First-principles data

compound; symmetry; case; method; remark; result
the gas-phase reaction SiCl(CH3)3 → SiCl(CH3)2 + CH3; -; -; a collision-limit estimate on PBE0-D3(BJ) with Lindemann falloff; not checked against measurements; log10 of an upper bound on the rate constant in s⁻¹ (300 °C, in 100 Pa of N2) -15.1
am-InGaZnO₄; -; "In atom (bonded to 6 O; 3.35 Å from the defect) at an O vacancy (charge +2; the missing O was bonded to 3 In and 1 Ga; nearest metals Ga at 2.1 Å, In at 2.3 Å, In at 2.4 Å, In at 2.5 Å and Zn at 3.1 Å)"; LAK on r²SCAN geometries; "such values missed their lab check, which had only other elements; a learned potential made the glass; includes a lasting rearrangement of the glass"; quadrupole coupling C_Q of ¹¹⁵In 197 MHz
wurtzite zinc oxide; P6₃mc; lanthanum at the zinc position, charge +1, no free-carrier scattering, 1e20 defects/cm³, averaged over directions; PBEsol (partly with r²SCAN force constants) + T-matrix and Boltzmann transport; "the same calculation in r2SCAN missed its lab check on dopants that give free carriers; the defect's scattering is probably a little low"; lattice thermal conductivity at 300 K (with only the defect's force-constant change) 28.9 W/(m K)
SiF adsorbed on Ru(0001); -; -; RPBE//rev-vdW-DF2; the same calculation in rev-vdW-DF2 missed its lab check; formation energy (against HF(g), SiH4(g) and H2(g)) -2.37 eV
the reaction SiHCH2CHCH2* → SiCH2CHCH2* + H* on Si-terminated PtSi(011) (axes b < a < c); -; -; harmonic transition-state theory on r²SCAN+rVV10//rev-vdW-DF2; the same calculation in rev-vdW-DF2 missed its lab check on barriers; "log10 of the forward rate constant in s⁻¹ (200 °C) 6.3; log10 of the forward rate constant in s⁻¹ (300 °C) 7.5; log10 of the forward rate constant in s⁻¹ (400 °C) 8.3; log10 of the backward rate constant in s⁻¹ (300 °C, per site at unit coverages) 4.5"
SiCl₃OCH(CH₃)₂ on Si/Ti-terminated Ti₅Si₃(0001); -; -; r²SCAN+rVV10//rev-vdW-DF2; "the same calculation in rev-vdW-DF2 missed its lab check; run without spin, with rev-vdW-DF2's change with spin added; the program warned about an electronic state; some starts fell apart, so it may be short-lived"; "adsorption energy (negative if bound) -2.54 eV; formation energy (against CH4(g), H2O(g), SiH4(g), HCl(g) and H2(g)) -3.75 eV"
Al₂O₃ film on (0001)-oriented 4H-SiC; -; "O atom (bonded to 3 Al at 1.78 to 1.84 Å; 5.9 Å into the amorphous Al2O3 from the interface at the Si face (0001) of 4H-SiC) in a stack"; r²SCAN ΔSCF on HSE06 geometries; "atoms' shifts narrowly missed their lab check; one small model of the interface"; core-level O 1s binding-energy shift (relative to the mean line inside the amorphous Al2O3) -0.16 eV
bare Si(100) in the p(2×2) buckled-dimer reconstruction; -; "N atom (bonded to 2 C and Ta, and to Si of the surface; N-C 1.49 to 1.50 Å, N-Ta 2.18 Å, N-surface Si 2.00 Å) of intact adsorbed Ta(NMe2)5, coverage 0.85 per nm²"; PBEsol ΔSCF on r²SCAN+rVV10 geometries; "not checked against measurements; partly dissociated, with a bond stretched by over 18%; at best metastable, as a reacted form is lower"; core-level N 1s binding-energy shift (relative to N bonded to 2 C and Ta in gaseous Ta(NMe2)5, 1.45, 1.45 and 1.98 Å from its heavy neighbours) 1.99 eV
amorphous In-Ga-Zn oxide (In:Ga:Zn = 2:3:1); -; "O atom (bonded to 2 Ga and 1 Zn; 3.05 Å from the defect) at an O vacancy (charge 0; the missing O was bonded to 1 In and 2 Ga; nearest metals In at 1.4 Å, Ga at 2.0 Å, Ga at 2.5 Å, Zn at 3.5 Å and Ga at 3.5 Å)"; DFT-r2SCAN; "such values missed their lab check; a learned potential made the glass"; "quadrupole coupling C_Q of ¹⁷O 5.33 MHz; field-gradient asymmetry η 0.29"
the aqueous cleavage of the Ga-Sb bond of GaCl2(H2O)-SbH2 (a cluster model of GaSb) by H3PO4; -; 3 further explicit waters, etchant at 1 mol/L, direct path with no adduct; ωB97M-V/C-PCM//B3LYP-D4; "this method missed its lab check; the change with temperature is unreliable; a lower path may exist; the metal has fewer neighbors than in many solids, so may react far more easily than its film; the metal may hold too few waters; ωB97M-V's barriers on metals are below measured ones"; "log10 of the Eyring rate per bond in s⁻¹ (80 °C, 1 mol/L of etchant) -6.5; log10 of the Eyring rate per bond in s⁻¹ (160 °C, 1 mol/L of etchant) -4.0"
am-Ga₂O₃; -; "O atom (bonded to 4 Ga; 3.08 Å from the defect) at an O vacancy holding one H (charge +1; as H on metal; the missing O was bonded to 3 Ga; nearest metals Ga at 1.7 Å, Ga at 2.0 Å, Ga at 2.0 Å, Ga at 2.9 Å and Ga at 3.1 Å)"; DFT-r2SCAN; "not checked against measurements; a learned potential made the glass; without the cell's charged background, about 0.2 eV higher per unit of positive charge; with the core hole its sign may differ"; "initial-state O 1s binding-energy shift (relative to its element's mean in the defect-free film) 0.34 eV; initial-state O 1s binding-energy shift (relative to the same atom without the defect) 0.04 eV"
bare m-HfO₂(1̄11) surface; -; O atom (bonded to H and C, and to Hf of the surface) of intact adsorbed hexafluoroacetylacetone (enol), coverage 0.76 per nm²; r²SCAN ΔSCF on r²SCAN+rVV10 geometries; "not checked against measurements; at best metastable, as a reacted form is lower"; "core-level O 1s binding-energy shift (relative to O bonded to H and C in gaseous Hhfac) -1.29 eV; initial-state part of the O 1s shift (relative to O bonded to H and C in gaseous Hhfac) -0.06 eV; final-state (screening) part of the O 1s shift (relative to O bonded to H and C in gaseous Hhfac) -1.23 eV"
monoclinic ordered Hf₀.₅Zr₀.₅O₂; Pc; aluminum at the hafnium position, polar orthorhombic phase, Hf and Zr in alternate (001) planes, charge 0, spin 1/2, about C1 symmetry, nucleus: O with 2 Hf at 2.01 to 2.23 Å and 1 Zr at 2.17 Å, 2.67 Å from the atom with the most spin; DD-PBE0 on HSE06 geometries; a lower, rearranged state exists; "isotropic ¹⁷O hyperfine coupling a -10.7 MHz; axial ¹⁷O hyperfine coupling b (A∥ = a + 2b) -10.4 MHz; quadrupole coupling eQVzz/h of ¹⁷O 1.72 MHz; net spin on the atom (in its Voronoi cell) 0.059 electrons"
polar orthorhombic (Pca21) ZrO2 with Ba on 9.38% of the cation sites and compensating vacancies on 4.69% of the O sites; -; stress-free, one quasi-random Zr29Ba3O61 cell, uniform polarization reversal with oxygen crossing the cation planes, through Pbcm; r²SCAN+rVV10; "this method missed its lab check; the polar phase is strongly distorted; includes an atom's hop to another site; real films switch at far lower fields"; "intrinsic coercive field from the path's steepest slope (forward) 20.6 MV/cm; intrinsic coercive field from the path's steepest slope (backward) 13.1 MV/cm"
a-Si₂N₂O with mixed termination (1.7 NH₂ + 3.4 OH + 3.4 NH per nm²); -; methylsilane adsorbed, 1.18 nm² cell, gas at 10 Pa; transition-state theory on optB88-vdW//r²SCAN+rVV10; "not checked against measurements; one patch of a glass that a learned potential made; the slab has a lower form"; log10 of the equilibrium fractional coverage by the intact molecule, ignoring reactions (250 °C) -7.0
gas-phase dissociative ionization e⁻ + BCl2(dmae) → BCl2⁺ + dmae + 2 e⁻; -; dmae: 2-dimethylaminoethoxo; r²SCAN-D4//ωB97X-D3(BJ); not checked against measurements; thermochemical threshold energy at 0 K 13.23 eV